DFT results

According to HSE06 ΔSCF on r²SCAN+rVV10 geometries, an O atom (in NO; bonded to N, and to Si of the surface) of reacted NO (turned into CH3NO (with CH3 from the slab, on Si)) on non-crystalline SiO2 carrying 4.1 Si-CH3 terminations per nm² of surface (coverage 0.69 per nm²) (remark: not checked against measurements; one small patch, and a learned potential made the glass; other products may be lower) has an O 1s XPS peak shift in binding energy, referenced to O with 2 bonded H neighbours in H2O vapour of -1.61 eV.